## a-SiN:H with 20 at.% H (Si₄₄N₆₂H₂₆ model), reaction Si-H + CH3OH → Si-OCH3 + H2 of one molecule with one Si-H bond, at one 1.48 Å bond picked as typical, with the attacked Si bonded to 1 H and 3 N, and the leaving H to 1 Si, in the product
r²SCAN+rVV10 results
remark: the glass is a bond-switching model
Bader atomic charge Q of the attacked silicon centre: 3.11 e
AIM charge on the oxygen atom from the reactant molecule: -1.40 e

## hydrogenated amorphous silicon carbide (SiC:H) with 42% H (modelled as Si40C44H60), reaction Si-H + H2O → Si-OH + H2 of one molecule with one Si-H bond, at one 1.48 Å bond picked as typical, with the attacked Si bonded to H at 1.48, C at 1.92, C at 1.93 and C at 2.03 Å, and the leaving H to 1 Si, with the molecule beside it, before it reacts
r²SCAN+rVV10 results
remark: the glass is a bond-switching model
Bader atomic charge Q of the attacked silicon centre: 2.58 e
Bader charge of the leaving hydrogen: -0.66 e
AIM charge on the oxygen atom from the reactant molecule: -1.25 e
q_Bader(transferred H): 0.60 e